First-principles data

Task: estimate the PET-OMat-S (machine-learned potential) result for WCr3Al2C2 (P3m1, trigonal).
Answer: lowest zone-center optical phonon frequency (negative if imaginary) 75.79 1/cm

Q: What does DFT-PBEsol give for RhPdGa (I4mm, tetragonal)?
A: The lowest zone-center optical phonon frequency (negative if imaginary) is 126.4 1/cm.

Q: What does DFT-PBEsol give for Li2ZnSi (F-43m, cubic)?
A: The lowest zone-center optical phonon frequency (negative if imaginary) is 226.9 1/cm.

Task: estimate the EAM (force field) result for Co7Ni2 (P-31m, trigonal).
Answer: lowest zone-center optical phonon frequency (negative if imaginary) 97.47 1/cm

Task: estimate the DFT-PBEsol result for TiRuAgAl (I-4m2, tetragonal).
Answer: lowest zone-center optical phonon frequency (negative if imaginary) 117.0 1/cm

Q: What does PET-OMat-S (machine-learned potential) give for Na2InGaSe4 (I-4)?
A: The lowest zone-center optical phonon frequency (negative if imaginary) is 49.57 1/cm.

Task: estimate the DFT-PBEsol result for Li2AgAsS4 (I-42m, tetragonal).
Answer: lowest zone-center optical phonon frequency (negative if imaginary) 48.80 1/cm

Q: What does DFT-r2SCAN give for NbV4Fe5 (P4/mmm, tetragonal) (remark: doubtful)?
A: The lowest zone-center optical phonon frequency (negative if imaginary) is 75.41 1/cm.

Task: estimate the SevenNet-0 (machine-learned potential) result for Ir2O2F3 (C2/c, monoclinic).
Answer: lowest zone-center optical phonon frequency (negative if imaginary) 78.70 1/cm

Q: What does DFT (LDA) give for Rb2K2OBr2 (I4/mmm, tetragonal)?
A: The lowest zone-center optical phonon frequency (negative if imaginary) is 43.81 1/cm.

Q: What does PET-OMat-S (machine-learned potential) give for Fe4PtNi (Pmmm) (remark: doubtful: it relaxed to a cell whose proportions differ from the given one's by over 8%)?
A: The lowest zone-center optical phonon frequency (negative if imaginary) is 90.65 1/cm.

Task: estimate the DFT-PBEsol result for Hf3NiGe2 (Pnma, orthorhombic).
Answer: lowest zone-center optical phonon frequency (negative if imaginary) 39.26 1/cm

Task: estimate the MACE-MPA-0 (machine-learned potential) result for Zr2Ni2Sb (P4/mbm, tetragonal).
Answer: lowest zone-center optical phonon frequency (negative if imaginary) 89.81 1/cm

Q: What does MACE-MPA-0 (machine-learned potential) give for Ca2CdBi2 (Cmc2_1, orthorhombic)?
A: The lowest zone-center optical phonon frequency (negative if imaginary) is 35.38 1/cm.

Task: estimate the PET-OMAD-S (machine-learned potential) result for ordered In0.5Al0.5Te (R3m, rhombohedral).
Answer: lowest zone-center optical phonon frequency (negative if imaginary) 59.21 1/cm

Q: What does MACE-MPA-0 (machine-learned potential) give for Y3PtPd2In3 (P-62m)?
A: The lowest zone-center optical phonon frequency (negative if imaginary) is 71.50 1/cm.

Task: estimate the DFT-PBEsol result for LaPSe (Pnma).
Answer: lowest zone-center optical phonon frequency (negative if imaginary) 62.80 1/cm

Task: estimate the PET-OMAD-S (machine-learned potential) result for MgLaPd4In2 (R-3m, rhombohedral).
Answer: lowest zone-center optical phonon frequency (negative if imaginary) 49.77 1/cm

Task: estimate the DFT-PBEsol result for LaRhSi2 (P21/m).
Answer: lowest zone-center optical phonon frequency (negative if imaginary) 94.42 1/cm

Q: What does DFT-PBEsol give for Sc2Al3Ge2 (C2/m)?
A: The lowest zone-center optical phonon frequency (negative if imaginary) is 122.9 1/cm.

Task: estimate the PET-OMat-S (machine-learned potential) result for ScTiSi (P4/nmm, tetragonal).
Answer: lowest zone-center optical phonon frequency (negative if imaginary) 153.8 1/cm

Task: estimate the DFT-PBEsol result for BaTeSe2 (C2/c, monoclinic).
Answer: lowest zone-center optical phonon frequency (negative if imaginary) 49.00 1/cm

Task: estimate the MACE-MPA-0 (machine-learned potential) result for Hf2ZrTiN4 (C2/m).
Answer: lowest zone-center optical phonon frequency (negative if imaginary) 95.57 1/cm

Task: estimate the PET-OMat-S (machine-learned potential) result for TaCo4Ga3 (I4/mmm, tetragonal).
Answer: lowest zone-center optical phonon frequency (negative if imaginary) 135.9 1/cm